DFT results

We ran PBE+D3 on a sheet of BiSbTe3 in R3m (2 layers) and found that its cleaving energy is 0.37 J m⁻².

When Al (111) in Fm-3m, #225 (16.3 Å thick) is calculated with r2SCAN, the electronic DOS in a window of about ±0.2 eV centered on the Fermi energy is 0.402 states/eV per atom.